DFT results

clean TiN(100) surface, reaction [CHO2]* + Mo(CO)6 → [CHO2]Mo(CO)5* + CO at a full inhibitor layer of HCOOH (bound by HCOOH → CHO2* + ½ H2; 5.6 per nm²), less one molecule per cell,, 1.78 nm² cell, gas at 10 Pa
functional: transition-state theory on r2SCAN+rVV10
remark: not checked against measurements; from a constrained structure, not a true saddle; its electronic state is in doubt; with estimated vibrations
log10 of the net turnover frequency in s⁻¹ at 150 °C, neglecting competing reactions: -10.0
log10 of the net turnover frequency in s⁻¹ at 250 °C, neglecting competing reactions: -8.5
log10 of the net turnover frequency in s⁻¹ at 350 °C, neglecting competing reactions: -7.4

clean ruthenium (0001) surface, reaction Ru(EtCp)2 → C14H17Ru* + H* (by C-H scission; Ru(EtCp)2 = bis(ethylcyclopentadienyl)ruthenium) at a full inhibitor layer of acetone (bound by acetone → C3H5O* + ½ H2; 4.4 per nm²), less one molecule per cell,, 1.57 nm² cell, gas at 10 Pa
functional: transition-state theory on rev-vdW-DF2//r2SCAN+rVV10
remark: not checked against measurements; an unconfirmed saddle; assumes that the H is carried off; the inhibitors move aside, over an unknown barrier; with estimated vibrations
log10 of the net turnover frequency in s⁻¹ at 150 °C, neglecting competing reactions: 2.6
log10 of the net turnover frequency in s⁻¹ at 250 °C, neglecting competing reactions: 1.8
log10 of the net turnover frequency in s⁻¹ at 350 °C, neglecting competing reactions: 1.3

a-SiO₂ substrate with 4.1 Si-CH₃ sites per square nanometre, reaction Hf(NEtMe)4 → Hf(NEtMe)3* + NEtMe* (opening one of the surface's Si-O bonds; Hf(NEtMe)4 = tetrakis(ethylmethylamido)hafnium), 1.45 nm² cell, gas at 10 Pa
functional: transition-state theory on ωB97M-V//r2SCAN+rVV10
remark: r2SCAN+rVV10 missed its lab check on sticking probabilities; a lower path may exist; may include the release of crowding strain; one patch of a glass that a learned potential made; the saddle covers only part of the step; the slab may have a lower form
log10 of the net turnover frequency in s⁻¹ at 150 °C, neglecting competing reactions: -16.1
log10 of the net turnover frequency in s⁻¹ at 250 °C, neglecting competing reactions: -14.6
log10 of the net turnover frequency in s⁻¹ at 350 °C, neglecting competing reactions: -13.6
log10 of the net turnover frequency in s⁻¹ at 450 °C, neglecting competing reactions: -13.3

monoclinic HfO₂(1̄11) hydroxylated to 2.3 OH/nm² at terminal sites and 2.3 OH/nm² at bridging sites, reaction O-[C3H9Si]* + HfCl4 → O-HfCl3* + [C3H9Si]Cl at a full inhibitor layer of (dimethylamino)trimethylsilane (bound by SiMe3(NMe2) + H* → SiC3H9* + C2H7N; 3.1 per nm²), 1.31 nm² cell, gas at 10 Pa
functional: transition-state theory on optB88-vdW//r2SCAN+rVV10
remark: not checked against measurements; a higher saddle may lie on the way; with estimated vibrations
log10 of the net turnover frequency in s⁻¹ at 150 °C, neglecting competing reactions: -28.4
log10 of the net turnover frequency in s⁻¹ at 250 °C, neglecting competing reactions: -23.2
log10 of the net turnover frequency in s⁻¹ at 350 °C, neglecting competing reactions: -19.7

bare W(110), reaction HfCp(NMe2)3 → Hf(C5H5)(NMe2)2* + NMe2* (HfCp(NMe2)3 = (cyclopentadienyl)tris(dimethylamido)hafnium) at a full inhibitor layer of butyltrihydroxysilane (bound by Si(nBu)(OH)3 → SiC4H11O3* + ½ H2; 5.4 per nm²), less one molecule per cell,, 1.48 nm² cell, gas at 10 Pa
functional: transition-state theory on r2SCAN+rVV10
remark: not checked against measurements; from a constrained structure, not a true saddle; the final products' energy is unknown; the reference layer relaxed to a lower form; with estimated vibrations
log10 of the net turnover frequency in s⁻¹ at 150 °C, neglecting competing reactions: -100.9
log10 of the net turnover frequency in s⁻¹ at 250 °C, neglecting competing reactions: -83.0
log10 of the net turnover frequency in s⁻¹ at 350 °C, neglecting competing reactions: -70.8